1. gallium phosphide (GaP), pair made of nitrogen substituting for phosphorus and a gallium vacancy (N_P–V_Ga), charge -2, spin 1/2, about C1 symmetry, nucleus: P with 3 Ga at 2.33 to 2.37 Å, 3.44 Å from the atom with the most spin: r2SCAN on HSE06 geometries net unpaired spin inside the atomic Voronoi polyhedron 0.268 electrons
2. wurtzite GaN [P63mc], Fe on Ga's site next to O on N's site, charge +1, spin 5/2, about Cs symmetry, nucleus: Fe with 3 N at 1.94 Å and 1 O at 2.03 Å, part of the defect and with the most spin: HSE net unpaired spin inside the atomic Voronoi polyhedron 4.147 electrons, s-orbital spin population in the atom's PAW sphere 0.021 electrons, net p-electron spin within the atom's projector augmented-wave sphere 0.086 electrons, Nd↑ − Nd↓ in the atom's PAW sphere 3.950 electrons
3. 4H-silicon carbide, pair made of magnesium substituting for silicon and titanium substituting for silicon (Mg_Si–Ti_Si), 4H polytype, charge -1, spin 1/2, on the quasi-cubic site of Si and the quasi-cubic site of Si, about C1 symmetry, nucleus: Ti with 4 C at 1.92 to 2.03 Å, part of the defect, 4.97 Å from the atom with the most spin: DD-PBE0 on HSE06 geometries net unpaired spin inside the atomic Voronoi polyhedron 0.039 electrons
4. diamond cubic Si [Fd-3m], Pt on Si's site next to interstitial Li, charge 0, spin 1/2, about C1 symmetry, nucleus: Pt with 4 Si at 2.34 to 2.36 Å and 1 Li at 2.50 Å, part of the defect and with the most spin: PBEsol on HSE06 geometries (remark: the ground state is unsure) net unpaired spin inside the atomic Voronoi polyhedron 0.177 electrons
5. zinc-blende GaAs [F-43m], Pd on Ga's site, charge -1, spin 1, about C3v symmetry, nucleus: Ga with 4 As at 2.42 to 2.46 Å, 4.09 Å from the atom with the most spin, mean of 3 alike: r2SCAN on HSE06 geometries (remark: the ground state is unsure; sensitive to the k-mesh) net unpaired spin inside the atomic Voronoi polyhedron 0.004 electrons
6. HZO (HfZrO4) [Pc], pair made of lanthanum substituting for zirconium and tungsten substituting for hafnium (La_Zr–W_Hf), polar orthorhombic phase, Hf and Zr in alternate (001) planes, charge -3, spin 1, about C1 symmetry, nucleus: W with 6 O at 2.07 to 2.29 Å and 1 Zr at 2.85 Å, part of the defect and with the most spin: PBEsol on HSE06 geometries net unpaired spin inside the atomic Voronoi polyhedron 1.323 electrons
7. indium phosphide (InP), pair made of sulfur substituting for phosphorus and an indium vacancy (S_P–V_In), charge 0, spin 1, about Cs symmetry, nucleus: P with 4 In at 2.56 to 2.57 Å, 4.07 Å from the atom with the most spin, mean of 2 alike: HSE (remark: the ground state is unsure) net unpaired spin inside the atomic Voronoi polyhedron 0.042 electrons, s-orbital spin population in the atom's PAW sphere 0.002 electrons, net p-electron spin within the atom's projector augmented-wave sphere 0.024 electrons
8. o-hafnium oxide [Pca21], pair made of lanthanum substituting for hafnium and tantalum substituting for hafnium (La_Hf–Ta_Hf), charge -3, spin 1/2, about C1 symmetry, nucleus: La with 8 O at 2.23 to 2.57 Å, part of the defect, 3.59 Å from the atom with the most spin: PBEsol on HSE06 geometries (remark: the electron may be partly the host's own) net unpaired spin inside the atomic Voronoi polyhedron 0.003 electrons
9. rutile tin dioxide [P42/mnm], bismuth substituting for tin (Bi_Sn), charge 0, spin 1/2, about D2h symmetry, nucleus: Sn with 6 O at 2.05 to 2.08 Å, 3.25 Å from the atom with the most spin, mean of 2 alike: HSE net unpaired spin inside the atomic Voronoi polyhedron 0.002 electrons, s-orbital spin population in the atom's PAW sphere 0.003 electrons, net p-electron spin within the atom's projector augmented-wave sphere -0.002 electrons, Nd↑ − Nd↓ in the atom's PAW sphere 0.002 electrons, f-electron spin density integrated over the atomic PAW sphere 0.001 electrons
10. A-lanthanum oxide, pair made of hafnium substituting for lanthanum and nitrogen substituting for oxygen (Hf_La–N_O), charge +1, spin 1/2, on the O site with 6 La at a mean 2.73 Å, about C1 symmetry, nucleus: La with 6 O at 2.35 to 2.75 Å and 1 N at 2.82 Å, 2.82 Å from the atom with the most spin: r2SCAN on HSE06 geometries (remark: this charge is never the stable one) net unpaired spin inside the atomic Voronoi polyhedron 0.013 electrons
11. ZrSiO4 [I41/amd], La on Zr's site, charge +1, spin 1, about C1 symmetry, nucleus: Si with 4 O at 1.60 to 1.65 Å, 1.65 Å from the atom with the most spin: r2SCAN on HSE06 geometries (remark: the defect's images may have set the spin's place) net unpaired spin inside the atomic Voronoi polyhedron -0.009 electrons
12. theta-alumina, pair made of fluorine substituting for oxygen and hafnium substituting for aluminum (F_O–Hf_Al), charge -1, spin 1/2, on the O site with 3 Al at a mean 1.83 Å and the Al site with 6 O at a mean 1.93 Å, about C1 symmetry, nucleus: F with 2 Al at 1.88 to 1.93 Å and 1 Hf at 2.20 Å, part of the defect, 2.2 Å from the atom with the most spin: HSE net unpaired spin inside the atomic Voronoi polyhedron 0.053 electrons, net p-electron spin within the atom's projector augmented-wave sphere 0.013 electrons
13. beta-silicon nitride, pair made of aluminum substituting for silicon and aluminum substituting for silicon (Al_Si–Al_Si), charge -1, spin 1/2, about Cs symmetry, nucleus: Si with 4 N at 1.69 to 1.75 Å, 3.43 Å from the atom with the most spin, mean of 4 alike: HSE net unpaired spin inside the atomic Voronoi polyhedron 0.000 electrons, net p-electron spin within the atom's projector augmented-wave sphere -0.001 electrons, Nd↑ − Nd↓ in the atom's PAW sphere 0.001 electrons
14. monoclinic zirconia [P21/c], pair made of gallium substituting for zirconium and niobium substituting for zirconium (Ga_Zr–Nb_Zr), charge +1, spin 1/2, about C1 symmetry, nucleus: Nb with 7 O at 1.93 to 2.31 Å, part of the defect, 4.1 Å from the atom with the most spin: r2SCAN on HSE06 geometries (remark: a lower, rearranged state exists) net unpaired spin inside the atomic Voronoi polyhedron -0.001 electrons
15. HfSiO4 [I41/amd], La on Hf's site next to a vacancy of O, charge 0, spin 1/2, about Cs symmetry, nucleus: La with 7 O at 2.30 to 2.46 Å, part of the defect, 3.57 Å from the atom with the most spin: DD-PBE0 on HSE06 geometries (remark: this charge is never the stable one) net unpaired spin inside the atomic Voronoi polyhedron 0.078 electrons
16. cubic diamond (carbon), beryllium–vacancy pair (Be_C–V_C), charge -1, spin 1/2, about Cs symmetry, nucleus: C with 4 C at 1.53 to 1.54 Å, 2.43 Å from the atom with the most spin, mean of 2 alike: r2SCAN on HSE06 geometries net unpaired spin inside the atomic Voronoi polyhedron 0.033 electrons
17. cubic Y2O3 [Ia-3], Ni on Y's site, charge -2, spin 1/2, on the Y site with 6 O at a mean 2.28 Å, about C1 symmetry, nucleus: Y with 6 O at 2.21 to 2.35 Å, 3.21 Å from the atom with the most spin: PBEsol on HSE06 geometries net unpaired spin inside the atomic Voronoi polyhedron -0.008 electrons
18. zincblende SiGe [F-43m], interstitial vanadium atom, an ordered alloy, charge 0, spin 1/2, about C3v symmetry, nucleus: V with 4 Si at 2.42 to 2.53 Å and 6 Ge at 2.78 to 2.85 Å, part of the defect and with the most spin: r2SCAN on HSE06 geometries (remark: the ground state is unsure) net unpaired spin inside the atomic Voronoi polyhedron 1.020 electrons